With r2SCAN, we obtain for ramsdellite TiO2 a magnetic moment of 0.0 μB/atom.
With r2SCAN, we obtain for SnSi (F-43m) (temperature: 300) a r2SCAN-BTE phonon thermal conductivity at 300 K, maximised over all directions of 81.52 W/(m·K), a directionally averaged lattice thermal conductivity κl at 300 K for a monoisotopic composition (Peierls–Boltzmann equation, r2SCAN) of 106.04 W/(m·K), a r2SCAN BTE 4ph share of heat-carrying phonon scattering at T = 300 K of 15.8 %, a thermal-conductivity-weighted median phonon mean free path at 300 K from r2SCAN BTE calculations of 757.7 nm, a lattice thermal conductivity along the a axis at 300 K from the Boltzmann transport equation with r2SCAN of 81.52 W/(m·K) and a b-axis κl at T = 300 K obtained by solving the BTE with the r²SCAN functional of 81.52 W/(m·K).
With r2SCAN, we obtain for HfZr2Ta2O11 (Pnna) a magnetic moment of 0.0 μB/atom.
Calculations on MgZnS2 (R3m) (bands: hse06, direction: fastest, kelvin: 300, field: 100, length: 50) with ensemble Monte Carlo (on r²SCAN's valleys corrected by HSE06) yield an electron peak velocity v_peak of 1.90 10⁷ cm/s, an applied field needed to bring electrons to 90% of their highest drift velocity of 82 kV/cm, a field strength at which the electron drift velocity vd peaks of 110 kV/cm, a (v_peak − vd(2E_peak))/v_peak for electrons of 28 %, a v_drift (electrons, F = 100 kV/cm) of 1.88 10⁷ cm/s and an average electron energy at 100 kV/cm of 0.247 eV.
With r²SCAN+rVV10, we obtain for rhombohedral Sr6Nb7O21 (R-3) a B0 of 198 GPa.
With r²SCAN+rVV10, we obtain for rhombohedral Na2MgIn3Te6 (R-3m) a density ρ of 5.57 g/cm3, an energy above the convex hull of competing phases of 74 meV atom⁻¹, a cohesive energy per atom of 2.91 eV per atom and a density of states at the Fermi level of 0.34 per eV per atom.
With r²SCAN+D4, we obtain for orthorhombic GaBr (Cmcm) a formation enthalpy of -0.5 eV per atom.
Calculations on trigonal Ti2W (P-3m1) with r²SCAN+rVV10 yield a maximum on-site magnetic moment of 0.43 μB, a saturation magnetization of 0.00 T, a magnitude of the spin polarisation P at the Fermi energy of 0.00 % and a lowest energy among non-FM spin configurations, referenced to FM of -9 meV per magnetic atom.
Calculations on trigonal AgBi4Te2 (P-3m1) with r²SCAN+rVV10 yield a B0 of 37 GPa.
With r2SCAN, we obtain for the (01-15) surface of FeCoSi4 (R-3m) an E_surf of 1.7 J/m².
With r2SCAN, we obtain for tetragonal Ta2NbB2(310) surface (P4/mbm) a vacuum work function of 4.2 eV.
Calculations on orthorhombic VNiB (Pnma) with r2SCAN yield a modulus of rigidity of 179 GPa and a Young's modulus of elasticity of 443 GPa.